{"compound": "NiRu", "space_group": "Pm-3m", "system": "on the lattice of NiCu", "method": "DFT-LDA", "calculated band gap [eV]": 0.0}
{"compound": "ordered Mg0.2Zn0.8Se0.8Te0.2", "space_group": "Imm2", "system": "-3.6% biaxial strain in the (001) plane", "method": "DFT (PBEsol)", "mean electron effective mass [m_e]": 0.11}
{"compound": "TiAu4", "space_group": "I4/m", "system": "+1.5% uniaxial strain along [100]", "method": "HISS", "density of states within about 0.2 eV of the Fermi level [states/eV per atom]": 0.275, "energy relative to the unstrained cell [meV/atom]": 0.823, "uniaxial stress, positive in tension [GPa]": 1.090}
{"compound": "BaCuPO4", "space_group": "I-4", "method": "DFT (PBEsol)", "mean electron effective mass [m_e]": 0.51}
{"compound": "Sc2RhCoGa4", "space_group": "Amm2", "method": "SG4", "density of states within about 0.2 eV of the Fermi level [states/eV per atom]": 0.702}
{"compound": "NbSn2SSe5", "space_group": "P3m1", "method": "PBEsol+DMFT", "largest lasting moment of a d shell in the paramagnet [μB]": 0.267, "largest instantaneous moment of a d shell [μB]": 1.721, "mass enhancement of the quasiparticles": 1.195}
{"compound": "Mn2RuC6N6", "space_group": "P-31m", "method": "WC", "calculated band gap [eV]": 2.0}
{"compound": "Rh5RuAl6", "space_group": "Cmmm", "method": "DFT (r2SCAN)", "bulk modulus [GPa]": 217}
{"compound": "NaTe", "space_group": "P63/mmc", "system": "at 0.5 GPa", "method": "PET-OMat-S (machine-learned potential)", "remark": "doubtful: the cell's symmetry or starting geometry may have kept it from a lower structure", "volume [Å³/atom]": 33}
{"compound": "Ti4Si3Ge", "space_group": "P2/m", "system": "+1.5% uniaxial strain along [100]", "method": "DFT (r2SCAN)", "lattice constant a [Å]": 4.385, "lattice constant b [Å]": 3.633, "lattice constant c [Å]": 7.544, "density [g/cm³]": 4.825, "mean distance to the nearest neighbour [Å]": 2.605, "shortest distance from Ge to its first shell of neighbours [Å]": 2.655}
{"compound": "CrCuAl", "space_group": "I4mm", "method": "WC", "remark": "not the ground state; doubtful", "calculated band gap [eV]": 0.0}
{"compound": "UNBr", "space_group": "P4/nmm", "method": "rVV10", "elastic constant C44 [GPa]": 19.51, "largest spin moment on one atom [μB]": 1.594, "Poisson's ratio (Hill average)": 0.250}
{"compound": "ScBr2I", "space_group": "C2/m", "system": "+1.2% biaxial strain in the (001) plane", "method": "HSE06+D3", "lattice constant a [Å]": 6.848, "lattice constant b [Å]": 12.41, "lattice constant c [Å]": 6.948, "density [g/cm³]": 3.886, "mean distance to the nearest neighbour [Å]": 2.715, "shortest distance from I to its first shell of neighbours [Å]": 2.887}
{"compound": "ordered In0.25Al0.75Sb0.625As0.375", "space_group": "P3m1", "system": "-1.5% biaxial strain in the (0001) plane, other dimensions held", "method": "DFT (r2SCAN)", "median energy of the optical transitions [eV]": 4.111, "energy relative to the unstrained cell [meV/atom]": 5.809, "mean in-plane stress, positive in tension [GPa]": -2.256}
{"compound": "RbBrF6", "space_group": "R-3m", "method": "DFT (PBEsol)", "elastic constant C33 [GPa]": 25.39, "elastic constant C44 [GPa]": 2.56, "Poisson's ratio (Hill average)": 0.349, "longitudinal speed of sound in a polycrystal [km/s]": 2.379, "transverse speed of sound in a polycrystal [km/s]": 1.146, "elastic Debye temperature [K]": 148.3}
{"compound": "Ti3Si2O", "space_group": "C2/m", "method": "DFT (PBEsol)", "formation energy [eV/atom]": -1.1}
{"compound": "Ti2CrN3", "space_group": "I4/mmm", "system": "-1.5% biaxial strain in the (001) plane", "method": "LAK", "volume [Å³/atom]": 9}
{"compound": "ordered Mg0.6Cd0.4S0.4Te0.6", "space_group": "Cm", "method": "PET-OMAD-S+D3(BJ) (machine-learned potential)", "remark": "without LO-TO splitting", "highest zone-center phonon frequency [cm-1]": 350}
{"compound": "MnCr2B4", "space_group": "Immm", "method": "DFT (PBEsol)", "net magnetic moment [μB/atom]": 0.2}
{"compound": "Ir3Ni2Cu", "space_group": "P3m1", "method": "SCAN", "density of states within about 0.2 eV of the Fermi level [states/eV per atom]": 1.166}
{"compound": "ordered Sn0.4Si0.2Ge0.4", "space_group": "R3m", "method": "SCAN", "remark": "doubtful: it includes the strain energy of another functional's geometry", "formation energy [eV/atom]": 0.1}
{"compound": "InAl5P5Sb", "space_group": "Cm", "method": "GW (G₀W₀@HSE06)", "calculated smallest direct gap [eV]": 1.749}
{"compound": "ordered InTe0.25Se0.25S0.5", "space_group": "P1", "system": "Cm order with 60% unlike pairs", "method": "HSE06+D3", "energy relative to the Cm order with 50% unlike pairs [meV/atom]": -1.613}
{"compound": "CsCN", "space_group": "Pmmn", "method": "hybrid DFT (HSE06)", "remark": "doubtful", "hole mass (harmonic mean over directions) [m_e]": 2.332}